Simulation summary

With r2SCAN+rVV10, we obtain for the band of the torsion of OH bonded to Hf (one mode per cell) at the reacting site before the step O-H* + Ru(EtCp)(dmpd) → O-Ru(EtCp)* + Hdmpd (dmpd = 2,4-dimethylpentadienyl) on hydroxylated monoclinic HfO2(-111), with 2.3 terminal OH and 2.3 bridging OH per nm² (1.3 nm² cell) (remark: not checked against measurements) an infrared intensity (per cell, field normal to the surface) of 51 km/mol.

Calculations on the reaction 1/2 F2(g) → F(surface) on bare Ag(100) following fluorine adsorption, 18.1 × 10¹⁴ cm⁻² F added (1.33 nm² cell) with r2SCAN+rVV10 (remark: this method missed its lab check; a rebuilt layer, which a real surface needn't reach) yield a mean reaction energy (from zero up to this coverage) of -2.66 eV and a mean reaction energy (from 12.0 per nm² up to this coverage) of -2.55 eV.

With HSE06//r2SCAN+rVV10, we obtain for one adsorbed Y atom on the bare (10-10) surface of GaN (remark: the same calculation in r2SCAN+rVV10 missed its lab check on barriers; the adatom is metastable, as it's lower once it enters or rearranges the surface) a hopping diffusion barrier in the easiest direction of 0.848 eV and a hopping diffusion barrier in the second easiest direction of 2.968 eV.

Calculations on the reactant complex of the gas-phase abstraction Ru(C2H5)Cp(CO)2 + O → Ru(CH3CH)Cp(CO)2 + OH (triplet) with ωB97X-D3(BJ) yield an entropy at 298 K and 1 bar relative to the separated reactants of -114.6 J/(mol K), a Ru-O distance (additional bond between the two reactants) of 2.52 Å, a Ru-O Mayer bond order (additional bond between the two reactants) of 0.44, a total Hirshfeld charge on the first reactant's atoms of 0.23 e and a net spin population on the first reactant's atoms of 0.46.

Calculations on gaseous Cu(nacnac)(N2) (name: (N,N'-dimethyl-2,4-pentanediiminato)(dinitrogen)copper) with binary-encounter-Bethe (BEB) theory on G0W0 levels//ωB97X-D3(BJ) (remark: not checked against measurements) yield a peak total electron-impact ionization cross section of 30.9 Å² and an electron energy at the peak of the ionization cross section of 82 eV.

With HSE06 on r2SCAN geometries, we obtain for heavily hafnium-doped ZnO (P63mc, 6.25% of the zinc replaced, 2.6×10²¹ dopant atoms/cm³) (periodic array of neutral dopants, at the undoped r2SCAN lattice, site symmetry 3m, no spin-orbit coupling) (remark: not checked against measurements; another form is close in energy, and other methods may prefer it) a Fermi level above the conduction band edge (undoped host with as many electrons in rigid bands) of 2.430 eV and a density of states at the Fermi level (undoped host with as many electrons in rigid bands) of 4.8e+21 per eV per cm³.

With HSE06 on r2SCAN geometries, we obtain for an added Co atom in a-ZrO2 (charge +1, Fermi level at mid-gap, mean over cells' lowest sites) (remark: not checked against measurements; a learned potential made the glass) a solution energy (against a free Co atom) of -3.59 eV.

Calculations on an O atom (neighbours Ga at 1.85 Å (which has 4 O), Ga at 1.85 Å (4 O), Ga at 1.97 Å (5 O); 2.5 Å from the defect) at an O vacancy (charge 0; the missing O was bonded to 3 Ga; nearest metals Ga at 1.5 Å, Ga at 2.0 Å, Ga at 2.1 Å, In at 3.5 Å and Ga at 3.7 Å) in a-In-Ga-O (cation ratio In:Ga = 1:5) with HSE06 ΔSCF on r2SCAN geometries (remark: not checked against measurements; a learned potential made the glass) yield a core-level O 1s binding-energy shift (relative to its element's mean in the defect-free film) of 0.39 eV.